First-principles data

Calculations on the (11-20) facet of hexagonal Y(OH)3 (P6_3/m) with r2SCAN+rVV10 yield a surface energy γ of 0.6 J/m^2.
Calculations on the (11-21) facet of Mn2Fe7 (P-3m1) with r2SCAN meta-GGA yield a surface energy γ of 2.3 J/m^2.
With r2SCAN meta-GGA, we obtain for the (10-1) facet of double perovskite Sr2NdRuO6 a surface energy γ of 1.1 J/m^2.
Calculations on the (331) surface of LiWRu2 (Fm-3m) with r2SCAN meta-GGA yield a surface energy γ of 2.7 J/m^2.
Calculations on the (100) facet of perovskite CaNbO3 with r2SCAN meta-GGA yield a surface energy γ of 1.4 J/m^2.
Calculations on the (111) facet of LiPtAl2 (Fm-3m) with r2SCAN meta-GGA yield a surface energy γ of 1.3 J/m^2.
Calculations on the (111) facet of MnCoB3 (Cmcm) with r2SCAN meta-GGA yield a surface energy γ of 2.0 J/m^2.
With r2SCAN meta-GGA, we obtain for the (100) facet of BaCaSi (Pnma) a surface energy γ of 0.6 J/m^2.
Calculations on the (001) facet of TiPd2 (I4/mmm) with r2SCAN meta-GGA yield a surface energy γ of 1.8 J/m^2.
Calculations on the (110) facet of chalcopyrite CuBS2 with r2SCAN+rVV10 yield a surface energy γ of 0.6 J/m^2.
Calculations on the (001) facet of Zn(OH)2 (P2_12_12_1) with r2SCAN+rVV10 yield a surface energy γ of 0.8 J/m^2.
Calculations on the (110) facet of W4MoO12 (C2/m) with r2SCAN meta-GGA yield a surface energy γ of 1.1 J/m^2.
Calculations on the (111) facet of Co21Ge2B6 (Fm-3m) with r2SCAN meta-GGA yield a surface energy γ of 2.2 J/m^2.
With r2SCAN meta-GGA, we obtain for the (01-12) facet of FeCrO3 (R3c) (remark: may be polar) a surface energy γ of 1.5 J/m^2.
Calculations on the (111) facet of LiBa2ZnFeN3 (Cc) with r2SCAN meta-GGA yield a surface energy γ of 0.6 J/m^2.
Calculations on the (110) facet of CaRh5P3 (Cmcm) with r2SCAN meta-GGA yield a surface energy γ of 1.5 J/m^2.
Calculations on the (010) facet of CaB2C6 (Fmm2) with r2SCAN+rVV10 yield a surface energy γ of 1.1 J/m^2.
With r2SCAN meta-GGA, we obtain for the (100) facet of Bi4Ta2O11 (P-1) a surface energy γ of 0.6 J/m^2.
Calculations on the (001) facet of K2WSe4 (Pnma) with r2SCAN+rVV10 yield a surface energy γ of 0.2 J/m^2.
Calculations on the (0001) surface of SrBi2O6 (P-31m) with r2SCAN meta-GGA yield a surface energy γ of 0.7 J/m^2.
Calculations on the (100) facet of HfTa3Si2 (Fmm2) with r2SCAN meta-GGA yield a surface energy γ of 2.6 J/m^2.
Calculations on the (111) facet of AgPF6 (Fm-3m) with r2SCAN+rVV10 (remark: may be polar) yield a surface energy γ of 0.8 J/m^2.
Calculations on the (211) surface of Pd2MnSn (Fm-3m) with r2SCAN meta-GGA yield a surface energy γ of 1.2 J/m^2.
With r2SCAN meta-GGA, we obtain for the (10-11) facet of RuRh (P-6m2) a surface energy γ of 2.7 J/m^2.
Calculations on the (114) facet of Co3Al2Ge2 (Immm) with r2SCAN meta-GGA yield a surface energy γ of 1.6 J/m^2.
Calculations on the (11-20) facet of CdMnTe2 (R3m) with r2SCAN meta-GGA yield a surface energy γ of 0.3 J/m^2.
With r2SCAN meta-GGA, we obtain for the (101) facet of NbGaGe (Fdd2) a surface energy γ of 1.7 J/m^2.
Calculations on the (100) facet of Ti3Sn (Pm-3m) with r2SCAN meta-GGA yield a surface energy γ of 1.6 J/m^2.
Calculations on the (211) facet of Fe7Co (Im-3m) with r2SCAN meta-GGA yield a surface energy γ of 2.7 J/m^2.
Calculations on the (001) surface of Ti2NbTl (P4/mmm) with r2SCAN meta-GGA yield a surface energy γ of 1.5 J/m^2.
With r2SCAN meta-GGA, we obtain for the (001) facet of SrIr2GaSi (I4mm) a surface energy γ of 1.1 J/m^2.
Calculations on the (102) facet of Fe3NiP2 (Pmc2_1) with r2SCAN meta-GGA yield a surface energy γ of 1.5 J/m^2.